Simulation summary

SevenNet-l3i5+D3(BJ) (machine-learned potential) gives Ba2Al2Se5 in P-3m1 a formation energy of -1.25 eV per atom.
PBEsol predicts that Cu6SnWSe4S4 in #44 has a formation energy of -0.35 eV per atom.
HSE06 predicts that Sc4As3Se in #221 (remark: doubtful: it includes the strain energy of another functional's geometry) has a formation energy of -1.70 eV per atom.
r2SCAN+rVV10+SOC gives Ag2SrGeCl6 in #146 a formation energy of -1.37 eV per atom.
PBEsol gives CaPbTe2 in #166 a formation energy of -0.99 eV per atom.
PET-OMat-S (machine-learned potential) predicts that Ag4InBi3Sb4 in #6 has a formation energy of 0.11 eV per atom.
MACE-MPA-0 (machine-learned potential) predicts that Li2SrSnTe2Se2 in #42 has a formation energy of -1.01 eV per atom.
PBEsol predicts that Y3GaSe2 in Immm has a formation energy of -1.50 eV per atom.
HSE06 gives Y3S2 in #166 a formation energy of -1.79 eV per atom.
r2SCAN predicts that Ir2InSn in P4/mmm has a formation energy of -0.06 eV per atom.
r2SCAN predicts that Bi2In2S5O in #1 has a formation energy of -0.68 eV per atom.
MS1 gives Ca2IrCuN2 in #47 (remark: doubtful: it includes the strain energy of another functional's geometry) a formation energy of -0.48 eV per atom.